* non-crystalline Si$_{0.52}$B$_{0.33}$P$_{0.15}$O$_{1.91}$: DFT-r2SCAN (remark: a learned potential made the glass) low-frequency dielectric constant 3.97
* non-crystalline Si$_{0.95}$B$_{0.05}$O$_{1.98}$: DFT-r2SCAN (remark: a learned potential made the glass) low-frequency dielectric constant 3.73
* non-crystalline silicon aluminum calcium oxynitride (Al/(Si+Al+Ca) = 0.35, Ca/(Si+Al+Ca) = 0.13, N/(N+O) = 0.5): DFT-r2SCAN (remark: a learned potential made the glass) low-frequency dielectric constant 8.74
* non-crystalline Ge–As–Se (20 at.% Ge, 30 at.% As and 50 at.% Se): DFT-r2SCAN (remark: a learned potential made the glass) low-frequency dielectric constant 11.2
* non-crystalline Si$_{0.53}$Mg$_{0.3}$Al$_{0.17}$O$_{1.615}$: DFT-r2SCAN (remark: a learned potential made the glass) low-frequency dielectric constant 6.59
* amorphous Ti85Bi10W5 oxide: DFT-r2SCAN (remark: a learned potential made the glass) low-frequency dielectric constant 29.4
* non-crystalline ZnGeWSiOx (Zn:Ge:W:Si = 50:22:20:8): DFT-r2SCAN (remark: a learned potential made the glass) low-frequency dielectric constant 10.3
* amorphous Si62B38 oxynitride with 20% N: DFT-r2SCAN (remark: a learned potential made the glass) low-frequency dielectric constant 4.31